Calculated properties

Ni₃Al (P6₃/mmc), (101̄0) facet, slab thickness = 8.7 Å
functional: DFT (LDA)
remark: doubtful
surface energy: 2.38 J/m2

CaCo₂BP (I4mm), (100) facet, slab thickness = 7.2 Å
functional: HSE12s
remark: doubtful: it includes the strain energy of another functional's geometry
surface energy: 2.05 J/m2